Computed values

Task: estimate the r²SCAN+rVV10 result for monoclinic Al2FeNiS5 [Cm, monoclinic].
Answer: density 3.58 g/cm³, energy above competing phases 22 meV/atom and cohesive energy 4.55 eV/atom

Q: What does r2SCAN give for orthorhombic Sc4BN5 [Cmc2_1, orthorhombic]?
A: The density is 3.85 g/cm³, the energy above competing phases is 167 meV/atom and the cohesive energy is 6.48 eV/atom.

Task: estimate the r²SCAN+rVV10 result for tetragonal Bi3InMnSc [P4/nmm, tetragonal].
Answer: density 8.34 g/cm³, energy above competing phases 142 meV/atom, cohesive energy 3.17 eV/atom and states at Fermi level 0.47 per eV per atom

Task: estimate the r²SCAN+rVV10 result for orthorhombic Mn2C [Pnnm, orthorhombic].
Answer: density 6.47 g/cm³, cohesive energy 4.98 eV/atom and states at Fermi level 0.447 per eV per atom

Q: What does r2SCAN give for orthorhombic MnTiB4 [Pbam, orthorhombic]?
A: The density is 4.92 g/cm³, the energy above competing phases is 141 meV/atom, the cohesive energy is 6.03 eV/atom and the states at Fermi level is 0.27 per eV per atom.

Task: estimate the r2SCAN result for monoclinic ScFe2MgN3 [Cm, monoclinic].
Answer: formation energy -0.72 eV/atom

Q: What does r2SCAN give for orthorhombic Sn2Y2Te [Amm2, orthorhombic]?
A: The calculated band gap is 0.00 eV.

Task: estimate the r2SCAN result for Fe3Ni2N [C2/m].
Answer: bulk modulus 186 GPa

Task: estimate the r²SCAN+rVV10 result for Mo2CoAs3 [Pnma].
Answer: largest atomic moment 0.85 μB, magnetisation 0.00 T, size of the spin polarisation at Fermi level 0.00 % and lead of parallel spins over the best other order -8 meV per magnetic atom

Task: estimate the r2SCAN result for orthorhombic PtZnBaTe3 [Pnma, orthorhombic].
Answer: density 7.02 g/cm³, energy above competing phases 133 meV/atom and cohesive energy 3.58 eV/atom

Q: What does r2SCAN give for FeGa2Sn [Pccn]?
A: The formation energy is 0.01 eV/atom.

Task: estimate the r2SCAN result for CaCo3B2 [P6/mmm].
Answer: net magnetic moment 0.00 μB/atom

Task: estimate the r2SCAN result for orthorhombic Hf2GeN4 [Fddd, orthorhombic].
Answer: calculated least direct gap 1.49 eV

Q: What does r²SCAN+U give for triclinic V10Ti3O16 [P1, triclinic]?
A: The formation energy is -2.51 eV/atom.

Task: estimate the r²SCAN+rVV10 result for the (112) surface of chalcopyrite ZnGeSb2 [I-42d] (remark: may be polar).
Answer: surface energy 0.72 J/m2

Task: estimate the r²SCAN+rVV10 result for tetragonal AlInTe2 [I4/mcm, tetragonal].
Answer: density 5.44 g/cm³, energy above competing phases -10 meV/atom and cohesive energy 3.30 eV/atom